Simulation summary

| formula | system | theory | remark | a_iso(¹¹⁹Sn) [MHz] | ¹¹⁹Sn dipolar hyperfine coupling T (A∥ = a_iso + 2T) [MHz] |
|---|---|---|---|---|---|
| rutile SnO2 | substitutional fluorine impurity at the oxygen site next to a substitutional nitrogen impurity at the oxygen site (F_{O}–N_{O}), charge +1, spin 1/2, about C2v symmetry, nucleus: Sn with 5 O at 2.03 to 2.07 Å and 1 N at 2.15 Å, 2.15 Å from the atom with the most spin | r2SCAN on HSE06 geometries | the isotropic part lacks core polarization | 248 | 9.22 |